Cu adatom on Cu(100), 3% biaxial tension by transition-state theory on r2SCAN+rVV10 (remark: not checked against measurements) → surface-diffusion hop rate per path, lowest-barrier direction, 25 °C 9.8 s⁻¹, surface-diffusion hop rate per path, lowest-barrier direction, 100 °C 2100 s⁻¹, surface-diffusion hop rate per path, lowest-barrier direction, 250 °C 960000 s⁻¹, surface-diffusion hop rate per path, lowest-barrier direction, 400 °C 2.9e+07 s⁻¹